When (0001) cleavage through a layer of substitutional Co on Ru sites in hexagonal Ru (P6_3/mmc, no. 194) (Co coverage 5.26 atoms nm⁻² or 1 per 3 primitive 1×1 cells, no net cell charge, cleavage through a 2.13 Å interlayer gap) is calculated with DFT (r2SCAN), the unrelaxed E_sep (opening δ = 2.2 Å) is 5.044 J m-2 and the unrelaxed cleavage energy at full separation is 5.516 J m-2.